crystal & space group & case & measured & method & remark & result \\
\hline
Co2PtNi & P4/mmm, no. 123 & neutral nitrogen in an interstitial position, 32-site supercell & - & r2SCAN meta-GGA & - & near-Fermi-level density of states (DOS, window half-width ≈ 0.4 eV) 0.759 states/eV per atom; degree of spin polarisation around EF -62.71 %; net magnetic moment of the simulation cell (spin only) 40.34 μB; highest spin magnetic moment among all atomic sites 2.114 μB \\
Pb3SSeTe & C2/m, no. 12 & - & - & DFT (PBEsol) & - & Debye temperature from elastic constants 201.9 K \\
TiMoTe4 & P-3m1, no. 164 & selenium substitutional on tellurium (site 1 of 4), site fraction 1/24 & - & r2SCAN-L & - & near-Fermi-level density of states (DOS, window half-width ≈ 0.4 eV) 0.345 states/eV per atom \\
MoFeRh14 & P4/mmm, no. 123 & nickel substitutional on rhodium (site 2 of 5), site fraction 1/28 & - & r2SCAN meta-GGA & - & substitution energy -0.06 eV \\
MnFe3Co & Imm2, no. 44 & (100) face, d_slab = 6.0 Å & - & DFT (PBEsol) & doubtful & surface energy 3.32 J m-2 \\
Hf4ZnInN2 & P-6m2, no. 187 & neutral antisite indium on the zinc sublattice, 32-atom host supercell, chemical potentials taken from the elemental phases & - & HSE06 hybrid DFT & doubtful: it includes the strain energy of another functional's geometry & E_f -0.30 eV \\
RbTl3La2In2O8 & C2/m, no. 12 & - & - & MACE-MPA-0 (machine-learned potential) & - & formation energy per atom -1.87 eV per atom \\
cinnabar-type HgO & - & gold substitutional on mercury, site fraction 1/12 & undoped HgO (Pnma): band gap 2.2 eV & HISS & doubtful & calculated largest spacing between adjacent energy levels near the Fermi level 1.941 eV \\
La4InGa3O12 & P-1 & - & - & r2SCAN meta-GGA & - & calculated bandgap energy 4.09 eV \\
Na2HOBr & P21/m, no. 11 & - & - & MACE-MPA-0+D3(BJ) (machine-learned potential) & - & Voigt–Reuss–Hill shear modulus 13.78 GPa; Young's modulus (Voigt–Reuss–Hill average) 35.54 GPa; νH 0.289; polycrystalline longitudinal sound velocity 4.000 km/s; shear sound speed (polycrystalline) 2.178 km/s; Debye temperature from elastic constants 285.1 K \\
Mg2PdO4 & Cmmm & Pt substituting for Pd, 1 in 4 & - & SevenNet-l3i5 (machine-learned potential) & - & substitution energy -0.63 eV \\
NiCu2Si & I-4m2 & neutral Ni vacancy, 32-atom cell, from the pure elements & - & r2SCAN+rVV10 & - & E_f 1.17 eV \\
K2NaIrH6 & Fm-3m & (110) surface, 11.3 Å film & - & HISS & - & calculated smallest direct gap 3.800 eV \\
Cd2ZnS2Te & Cm, no. 8 & (010) face, d_slab = 4.1 Å & - & HISS+SOC & - & calculated smallest direct gap 3.500 eV \\
Y3Ag2Si4 & C2/m, no. 12 & (010) face, d_slab = 8.4 Å & - & HSE12s+SOC & doubtful: it includes the strain energy of another functional's geometry & surface energy 1.24 J m-2 \\
MgIn8Bi6 & R-3, no. 148 & antimony substitutional on bismuth, site fraction 1/12 & - & BEEF-vdW & - & substitution energy -0.10 eV \\
Sc3PdNi2 & P4/mmm, no. 123 & - & - & r2SCAN meta-GGA & - & a 3.192 Å; cell parameter along the c axis 9.622 Å \\
In3Ga3As2Sb4 & Pmm2, no. 25 & boron substitutional on gallium (site 1 of 3), site fraction 1/6 & - & r2SCAN+D3(BJ) & - & calculated energy separation between the highest filled and lowest empty states 0.000 eV \\
C14 TaV2 & - & (10-10) face, d_slab = 4.4 Å & - & r2SCAN meta-GGA & - & mean nearest-neighbour distance 2.538 Å; slab thickness between the outermost nuclei 2.863 Å; shortest interatomic distance 2.391 Å \\
KRb4AuO2Te & P4/mmm & - & - & MACE-MPA-0 (machine-learned potential) & - & Voigt–Reuss–Hill shear modulus 10.76 GPa; Young's modulus (Voigt–Reuss–Hill average) 27.84 GPa; second-order elastic constant C11 39.72 GPa; second-order elastic constant C12 8.94 GPa; second-order elastic constant C13 13.65 GPa; second-order elastic constant C33 54.46 GPa \\
Mg4Au3Ga & P4/mmm & (110) surface, 6.9 Å film & - & r2SCAN+SOC & - & vacuum work function 4.03 eV \\
IrPt3Ni3 & R-3 & (0001) surface, 8.6 Å film & - & HSE06 hybrid DFT & - & near-Fermi-level density of states (DOS, window half-width ≈ 0.2 eV) 0.308 states/eV per atom; degree of spin polarisation around EF -29.21 %; highest spin magnetic moment among all atomic sites 1.339 μB \\
Hf4NiAl & I422, no. 97 & zinc substitutional on aluminum, site fraction 1/4 & - & PET-OMat-S (machine-learned potential) & - & substitution energy 0.44 eV \\
CuGe & P63/mmc, no. 194 & - & - & DFT (PBEsol) & - & formation energy per atom 0.03 eV per atom \\
Y2GeAs & Cmcm, no. 63 & (010) face, d_slab = 11.1 Å & - & DFT (PBEsol) & - & vacuum work function 3.98 eV \\
WAlO4 & C2/m & Na substituting for Al, 1 in 6 & - & LAK & doubtful: it includes the strain energy of another functional's geometry & substitution energy 3.21 eV \\
Nb4VIr5 & P4/mmm & - & - & r2SCAN+SOC & doubtful: it includes the strain energy of another functional's geometry & formation energy per atom -0.58 eV per atom \\
LiTlHgTe2 & C2/m, no. 12 & (001) face, d_slab = 9.1 Å & - & N12 & - & EA 3.11 eV \\
LaBrI2 & P21/m, no. 11 & neutral lithium in an interstitial position, 32-site supercell & - & r2SCAN meta-GGA & - & maximum change in position of a host atom 0.125 Å \\
CaAg2SnS4 & I-42m, no. 121 & neutral antisite sulfur on the tin sublattice, 32-atom host supercell, chemical potentials taken from the elemental phases & - & HSE06 hybrid DFT & doubtful: it includes the strain energy of another functional's geometry & E_f 4.10 eV \\
K2MnHgCl6 & P-1, no. 2 & - & - & HSE06 hybrid DFT & not the ground state & mean atomic volume 27.5 A^3/atom \\
TiZr8 & P6/mmm & - & - & OFR2 & - & mean atomic volume 21.9 A^3/atom \\